First-principles data

| formula | space group | functional | heat of formation [eV atom⁻¹] |
|---|---|---|---|
| titanium aluminium carbide 312 MAX phase | - | PET-OMAD-S (machine-learned potential) | -0.84 |
| GeSSe | P2/m, monoclinic | optB88-vdW | -0.29 |